DFT results

| compound | space group | system | functional | remark | isotropic ⁶⁹Ga hyperfine coupling a [MHz] | axial ⁶⁹Ga hyperfine coupling b (A∥ = a + 2b) [MHz] |
|---|---|---|---|---|---|---|
| gallium mononitride | - | Zn–Fe defect pair (ZnGa–FeGa), charge 0, spin 2, about C1 symmetry, nucleus: Ga with 4 N at 1.94 to 1.96 Å, 3.2 Å from the atom with the most spin | DD-PBE0 on HSE06 geometries | the isotropic part lacks core polarization | 21.9 | 1.87 |
| β-gallium sesquioxide | C2/m | N–Cl defect pair (NO–ClO), charge +1, spin 1/2, on the O site with 3 Ga at a mean 1.91 Å and the O site with 3 Ga at a mean 1.87 Å, about C1 symmetry, nucleus: Ga with 3 O at 1.83 to 1.86 Å and 1 N at 1.90 Å, 1.9 Å from the atom with the most spin | DD-PBE0 on HSE06 geometries | the isotropic part lacks core polarization | -119 | 2.78 |